Computed values

r²SCAN molecular dynamics gives the recoil ejection of HfF from the surface of hydroxylated monoclinic HfO2(001), with 7.6 bridging OH per nm², then modified (OH replaced by F: 5.7 per nm²) (kick along the outward normal to the group HfF as a whole with ligands that it shared with its neighbours, which has 4 Hf-O, 1 Hf-F and 1 F-Hf bonds to the surface and whose Hf lies 1.16 Å below the highest atom, 1.06 nm² cell at 0 K, one trajectory after a recoil of 16.4 eV, the departing fragment being the kicked atoms with any ligands that hung on them, less any that have broken away) (remark: may be off, as the trajectory didn't conserve energy well) a KE_⊥ of the departing fragment at 13.3 fs of 14.16 eV, a KE_⊥ of the departing fragment at 28.3 fs of 11.11 eV, a KE_⊥ of the departing fragment at 43.3 fs of 8.74 eV, a KE_⊥ of the departing fragment at 62.8 fs of 6.12 eV, a KE_⊥ of the departing fragment at 85.3 fs of 3.10 eV and a KE_⊥ of the departing fragment at 118.3 fs of 2.12 eV.